## anti-Ruddlesden–Popper Ca4As2O (space group I4/mmm, no. 139)
r²SCAN results
mean Bader charge on calcium atoms: 1.43 e
mean Bader charge on arsenic atoms: -2.10 e
mean Bader charge on oxygen atoms: -1.53 e

## Ni4BiO8 (space group R-3, no. 148)
r²SCAN+U results
mean Bader charge on bismuth atoms: 2.50 e
mean Bader charge on nickel atoms: 1.42 e
mean Bader charge on oxygen atoms: -1.02 e

## Sn6YLa (space group P4/mmm, no. 123)
r²SCAN results
mean Bader charge on lanthanum atoms: 1.35 e
mean Bader charge on yttrium atoms: 1.57 e
mean Bader charge on tin atoms: -0.49 e

## LuRh4B4-type Rh4TmB4
r²SCAN results
mean Bader charge on thulium atoms: 1.79 e
mean Bader charge on rhodium atoms: -0.34 e
mean Bader charge on boron atoms: -0.11 e

## CuFe3Zr8 (space group C222, no. 21)
r²SCAN results
mean Bader charge on zirconium atoms: 0.74 e
mean Bader charge on iron atoms: -1.48 e
mean Bader charge on copper atoms: -1.47 e

## BiZnTi6 (space group Pm-3, no. 200)
r²SCAN results
mean Bader charge on titanium atoms: 0.53 e
mean Bader charge on zinc atoms: -1.55 e
mean Bader charge on bismuth atoms: -1.65 e

## Ga2YLa (space group P4/mmm, no. 123)
r²SCAN results
mean Bader charge on lanthanum atoms: 1.17 e
mean Bader charge on yttrium atoms: 1.48 e
mean Bader charge on gallium atoms: -1.32 e

## GaRhLa4 (space group C2/c, no. 15)
r²SCAN results
mean Bader charge on lanthanum atoms: 0.82 e
mean Bader charge on rhodium atoms: -1.56 e
mean Bader charge on gallium atoms: -1.72 e

## In9Pd2Ba (space group P6/mmm, no. 191)
r²SCAN results
mean Bader charge on barium atoms: 1.28 e
mean Bader charge on palladium atoms: -0.87 e
mean Bader charge on indium atoms: 0.05 e

## Al2Cu4Y3 (space group C2/m, no. 12)
r²SCAN results
mean Bader charge on yttrium atoms: 1.64 e
mean Bader charge on copper atoms: -1.47 e
mean Bader charge on aluminum atoms: 0.49 e

## K2Pu3O14Te2 (space group P-1, no. 2)
r²SCAN+U results
mean Bader charge on potassium atoms: 0.89 e
mean Bader charge on plutonium atoms: 2.77 e
mean Bader charge on tellurium atoms: 2.37 e
mean Bader charge on oxygen atoms: -1.06 e

## Ga4Rh2Y3 (space group C2/m, no. 12)
r²SCAN results
mean Bader charge on yttrium atoms: 1.68 e
mean Bader charge on rhodium atoms: -1.48 e
mean Bader charge on gallium atoms: -0.53 e

## NiPt2O6As (space group C2/c, no. 15)
r²SCAN+U results
mean Bader charge on nickel atoms: 1.37 e
mean Bader charge on platinum atoms: 1.37 e
mean Bader charge on arsenic atoms: 1.93 e
mean Bader charge on oxygen atoms: -1.01 e

## Pd2LaCaP2 (space group P-3m1, no. 164)
r²SCAN results
mean Bader charge on calcium atoms: 1.45 e
mean Bader charge on lanthanum atoms: 1.68 e
mean Bader charge on palladium atoms: -0.58 e
mean Bader charge on phosphorus atoms: -0.99 e

## Ga9ScY2 (space group P4/mmm, no. 123)
r²SCAN results
mean Bader charge on yttrium atoms: 1.47 e
mean Bader charge on scandium atoms: 1.42 e
mean Bader charge on gallium atoms: -0.48 e

## Rh5PtTe12 (space group C2/m, no. 12)
r²SCAN+rVV10 results
mean Bader charge on platinum atoms: -0.48 e
mean Bader charge on rhodium atoms: -0.21 e
mean Bader charge on tellurium atoms: 0.13 e